1. (111)-oriented cubic CaCd3 surface (Pm-3m), 13.2 Å thick film: PBE work function 3.33 eV